| formula | symmetry | functional | result |
|---|---|---|---|
| Sc6Co5Ir | Cmmm | r²SCAN | shortest Sc–Co bond length 2.72 Å; shortest Sc–Ir bond length 2.74 Å |
| TiVRu$_{2}$ | Fm$\bar{3}$m | r2SCAN with spin–orbit coupling | MCA constant 0.62 MJ/m³; MCA energy 0.21 meV per magnetic atom |
| LiAc$_{2}$SbO$_{6}$ | C2/m | r²SCAN | shortest Sb–O bond length 1.98 Å; shortest Li–O bond length 2.11 Å; shortest Ac–O bond length 2.52 Å |
| Sc$_{8}$As$_{3}$NS$_{3}$ | R$\bar{3}$m | r²SCAN | CIE 1976 lightness 62; CIELAB a* -1; b* coordinate in CIELAB colour space -3; chroma in the CIE L*a*b* colour space 3 |
| K$_{3}$Lu(PO$_{4}$)$_{2}$ (potassium lutetium double phosphate) | P2$_{1}$/m | r²SCAN | average atomic basin volume of potassium from Bader analysis 17.8 Å3; average atomic basin volume of lutetium from Bader analysis 11.9 Å3; average atomic basin volume of phosphorus from Bader analysis 2.7 Å3; average atomic basin volume of oxygen from Bader analysis 15.0 Å3 |
| Fe$_{4}$Rh$_{5}$Pt | P4/mmm | r²SCAN | 3d-projected electron count per Fe site in the occupied bands 6.4; normalized first moment of the occupied Fe 3d projected density of states about E$_{F}$ -3.96 eV; 4d-projected electron count per Rh site in the occupied bands 8.4; normalized first moment of the occupied Rh 4d projected density of states about E$_{F}$ -3.13 eV; 5d-projected electron count per Pt site in the occupied bands 9.0; normalized first moment of the occupied Pt 5d projected density of states about E$_{F}$ -2.92 eV |
| CsKSrI4 | I4mm | r2SCAN shifted to the HSE06 gap with spin–orbit coupling | optical absorption edge at 1 μm⁻¹ (direct transitions only) 4.40 eV; computed onset–gap separation (E$_{onset}$ − E$_{gap}$) 0.09 eV; optical absorption edge at 10 μm⁻¹ (direct transitions only) 5.09 eV; absorption coefficient at 589 nm from direct transitions 0.00 per μm; ideal solar conversion efficiency of a 0.5 micron thick PV cell without phonon-assisted absorption 0.0 % |
| Y$_{3}$Fe$_{2}$Si$_{4}$ | C2/m | r²SCAN | N(E$_{F}$) 0.38 per eV per atom |
| CaMgSn | P$\bar{6}$2m | r²SCAN | CIE 1976 lightness 82; CIELAB a* 2; b* coordinate in CIELAB colour space 0.00; chroma in the CIE L*a*b* colour space 2 |
| FeCo$_{2}$Zn | P4/mmm | r²SCAN | CIE 1976 lightness 81; CIELAB a* 6; b* coordinate in CIELAB colour space -1; chroma in the CIE L*a*b* colour space 6 |
| YPt2Zn | Pnma | r²SCAN | N(E$_{F}$) 0.46 per eV per atom |
| Zr2InBi2 | P4/mbm | r2SCAN+rVV10 | ΔE$_{f}$ -0.34 eV per atom |
| palmierite-type barium phosphate | - | r²SCAN | electron effective mass in the ab plane 1.5 m₀; electron effective mass along c 0.99 m₀ |
| W$_{2}$Co$_{3}$Ni$_{3}$ | R32 | r²SCAN | ΔE$_{f}$ 0.12 eV per atom |
| La$_{2}$Pd$_{4}$Ga$_{5}$ | Fmmm | r²SCAN | partial DOS of La 5d states at E$_{F}$ per eV and La atom 0.47; partial DOS of La 4f states at E$_{F}$ per eV and La atom 0.071; partial DOS of Pd 4d states at E$_{F}$ per eV and Pd atom 0.15; partial DOS of Ga 4s states at E$_{F}$ per eV and Ga atom 0.032; partial DOS of Ga 4p states at E$_{F}$ per eV and Ga atom 0.31 |
| Cs$_{2}$Zn$_{3}$RhF$_{12}$ | R$\bar{3}$m | HSE06 | computed minimum direct energy gap 1.24 eV |